Simulation summary

Formula; Space group; Case; Theory; Remark; Result
cubic SiC; No. 216; Se substituting for Si at the (111) coherent twin boundary, rotational twin, charge state 0; PBEsol on r2SCAN geometries; "not checked against measurements; a lower structure may be missing"; "segregation energy (on the site nearest the fault plane, negative if bound) 0.214 eV; segregation energy (on the lowest site near the fault, negative if bound) -0.123 eV"
hexagonal Ru; No. 194; Ti substituting for Ru at the (10-11) coherent twin boundary; PBEsol on r2SCAN geometries; "not checked against measurements; the reference site may not be converged"; "segregation energy (on the tighter site in the fault plane, negative if bound) -0.024 eV; segregation energy (on the lowest site near the fault, negative if bound) -0.262 eV"